Calculated properties

Formula, System, Functional, Remark, Thermochemical threshold energy at 0 K [eV]
gas-phase channel e⁻ + TeH[N(SiMe3)2] → TeH⁺ + N(SiMe3)2 + 2 e⁻, hmds: bis(trimethylsilyl)amido, B2GP-PLYP-D3(BJ)//ωB97X-D3(BJ), not checked against measurements, 11.39
"electron-impact appearance of py⁺ from gaseous WCl5(py), with neutral WCl5 and 2 e⁻ as co-products", py: pyridine, r2SCAN-D4//ωB97X-D3(BJ), not checked against measurements, 10.10
gas-phase dissociative ionization e⁻ + SiPhF2 → SiPhF⁺ + F + 2 e⁻, -, CCSD(T)//ωB97X-D3(BJ), not checked against measurements, 13.47
gas-phase dissociative electron attachment e⁻ + SiBr(OMe)3 → Si(OMe)3 + Br⁻, -, CCSD(T)//ωB97X-D3(BJ), not checked against measurements, 1.16